First-principles data

Compound	Space group	Case	experiment	Method	Remark	Result
S2SnTe2Ti	P3m1	at the lattice parameters of ZrSnS2Te2	-	r2SCAN+D3(BJ)	without LO-TO splitting	highest zone-center phonon frequency 301 cm-1
ε-tricobalt nitride	-	+1.5% [0001] uniaxial strain	-	PBEsol+SOC	-	density of states within about 0.2 eV of the Fermi level 1.244 states/eV per atom; largest spin moment on one atom 0.916 μB; largest orbital moment on one atom, in size 0.033 μB
Co2Fe	C2/c	+2.4% [010] uniaxial strain, lateral dimensions fixed	-	vdW-DF2	-	density of states within about 0.2 eV of the Fermi level 0.980 states/eV per atom; spin polarisation near the Fermi level -66.84 %; largest spin moment on one atom 2.594 μB
15R-ZnS	R3m	+1.6% biaxial strain in the (0001) plane	unstrained ZnS (phase not stated): electronic permittivity 5.17; unstrained ZnS (wurtzite, P63mc): size of the birefringence 0.004 (single crystal, at 1400 nm); unstrained ZnS (zincblende, F-43m): refractive index 2.25 (at 10600 nm)	EV93	-	mean electronic relative permittivity 5.266; long-wavelength refractive index (mean over directions) 2.295; birefringence (extraordinary less ordinary index) -0.004
Cl6GeK2Mg	R-3	-	-	PET-OMat-S (machine-learned potential)	-	formation energy -1.75 eV/atom
As2In3PTe3Zn3	Cm	-	-	HSE06	-	calculated band gap 1.04 eV
BrCl5Cs2Ga2	P1	-	-	PBEsol	-	volume 34.5 Å³/atom
Nb2Pt3	I4/mmm	at the lattice parameters of Hf2Pt3	-	PBEsol	without LO-TO splitting	highest zone-center phonon frequency 196 cm-1
Sc2SbTe	P4/mmm	-	-	r2SCAN	-	resistivity times mean free path, ρλ (in the basal plane) 17.44 10⁻¹⁶ Ω m²; resistivity times mean free path, ρλ (along c) 17.89 10⁻¹⁶ Ω m²
BeZnSe2	P-4m2	+2% uniaxial strain along [001]	-	PBEsol	-	volume 19.6 Å³/atom
AlO6Sn2Ta	R-3	-	-	rMS-RPBEl	-	calculated band gap 2.02 eV
AlV2	Cmcm	+1% (010) biaxial strain	-	r2SCAN	-	density of states within about 0.2 eV of the Fermi level 0.843 states/eV per atom; energy relative to the unstrained cell 1.608 meV/atom; mean in-plane stress, positive in tension 1.756 GPa